Calculated properties

Calculations on the reaction HBr(g) → Br(surface) + 1/2 H2(g) on Si(111) slab with Br surface coverage of 2.6 atoms per square nanometre, built from the bare (2×2) surface with adatoms and rest atoms (1.53 nm² slab cell) with HSE06//r2SCAN+rVV10 (remark: r2SCAN+rVV10 missed its lab check on metals) yield a mean energy change of the reaction on going from zero to this coverage of -1.77 eV.